We ran DFT-r2SCAN on the full screw dislocation in carbon (Fd-3m) (Burgers vector 1/2⟨110⟩, line along ⟨110⟩, lowest core structure found, dipole array with cores 10 Å apart) (remark: not checked against measurements) and found that its length of the most compressed or shortest C-C bond at the core is 1.45 Å and its max. C-C bond length (dislocation core) is 1.79 Å. We ran r2SCAN+rVV10 on single K adatom on a free-standing pristine hexagonal SiO2 bilayer (remark: this method missed its lab check) and found that its binding energy at the most stable site, relative to the free atom (positive = bound) is 0.60 eV, its saddle-point energy for passing through, measured from the free-atom limit is 0.48 eV, its most favorable site energy measured from bulk potassium is 0.32 eV and its transition-state energy for passing through the sheet, relative to bulk K is 1.40 eV. We ran DFT-r2SCAN on a Zn atom (bonded to 5 O at 2.01 to 2.18 Å) in amorphous InGaZnO_x (In/Ga/Zn molar ratio 1/1/2) (defect-free, quenched sample 6) (remark: such values missed their lab check; a learned potential made the glass) and found that its ⁶⁷Zn C_Q is -9.7 MHz and its quadrupolar asymmetry is 0.73. We ran DFT-r2SCAN on Cu interstitial in hydrogenated amorphous silicon carbonitride (a-SiCN:H, 39 at.% H) (charge +1, mean over cells' lowest sites) (remark: the glass is a bond-switching model) and found that its Bader charge of Cu is 0.49 e and its total magnetization is 0 μ_B. We ran DFT-PBEsol on w-Zn0.67Mg0.33O with 2.08% Hf and 2.08% compensating vacancies on the cation sublattice (stress-free, one quasi-random Zn30Mg16HfO48 cell) (remark: not checked against measurements) and found that its lattice parameter a is 3.270 Å and its c lattice parameter is 5.108 Å. When Si at the Σ13 (320)[001] symmetric tilt grain boundary in fcc Cu (substituting on the most compressed Cu site, one solute atom per 0.69 nm²) is calculated with DFT-r2SCAN (remark: this method missed its lab check), the segregation energy ΔE_seg from a bulk Cu substitutional site (negative if bound) is -0.31 eV. When CCHCHCHC(C)O* dissociation to CCHCHCC(C)O* + H* at the (211) surface of iridium is calculated with RPBE//rev-vdW-DF2, the reaction barrier measured from the adsorbed reactant is 0.69 eV. We ran r2SCAN-D4//ωB97X-D3(BJ) on the gas-phase dissociative ionization e⁻ + W(CO)4(PH3) → W(CO)4⁺ + PH3 + 2 e⁻ (remark: not checked against measurements) and found that its reaction threshold energy from thermochemistry at 0 K is 9.99 eV. When a vacancy of Si in Si2N2O (Cmc21) (charge 0) is calculated with DFT-r2SCAN (remark: the vacancy's electrons may be shared out unevenly), the N Bader charge (one atom, 2.7 Å from the defect center) is -2.28 e, the O Bader charge (one atom, 2.7 Å from the defect center) is -1.64 e, the Si Bader charge (one atom, 2.8 Å from the defect center) is 3.11 e, the N Bader charge (one atom, 2.8 Å from the defect center) is -2.29 e, the Si Bader charge (one atom, 2.9 Å from the defect center) is 3.11 e and the O Bader charge (one atom, 3.0 Å from the defect center) is -1.64 e. When N dopant on the O site at the 180° (010) domain wall in orthorhombic Pca2_1 HfO2 (with the tetragonal pattern reversed and the polar layers in register, which is locally Pbca, charge -1, defect at (0.25, 0.25, 0.25) of the non-polar parent's cell, 4-fold O site, one defect per 53 Å² of wall, wall moving with oxygen staying in its cation tetrahedron) is calculated with r2SCAN+rVV10 (remark: not checked against measurements), the domain-wall motion barrier without the defect, for the same wall area is 2.124 eV. When a surface Si atom (bonded to 3 Si, and to Hf of the adsorbate; 0.2 Å above the adsorbate-free surface's top heavy atom) beside the adsorbed product of the step Si-H* + Hf(MeCp)2Me(OMe) → Si-Hf(MeCp)2(OMe)* + CH4 on Si(100)-(2×1), with one H on each dimer atom (coverage 0.85 per nm²) is calculated with r2SCAN ΔSCF on r2SCAN+rVV10 geometries (remark: its lab check passed, but had no case like this; the product may have lower forms), the Si 2p3/2 XPS peak position on a binding-energy scale zeroed at the adsorbate-free surface's vacuum level and calibrated with one measured line is 103.54 eV, the ΔBE(Si 2p3/2) vs. the substrate peak is -0.31 eV, the initial-state contribution to the substrate-referenced silicon 2p3/2 binding-energy shift is -0.30 eV and the final-state contribution to the Si 2p3/2 core-level shift relative to the substrate peak is -0.01 eV. We ran r2SCAN+rVV10 on an N atom (in C2H6N; bonded to 2 C, and to Ti of the surface) of the adsorbed product of the step SiMe2(NMe2)2 → SiMe2(NMe2)* + NMe2* on TiN(100) (clean surface) (coverage 0.86 per nm²) (remark: the product may have lower forms) and found that its d(N–C) is 1.44 Å, its N–Ti bond length to the surface is 1.95 Å and its Δz above the uppermost heavy atom of the adsorbate-free surface is 2.1 Å.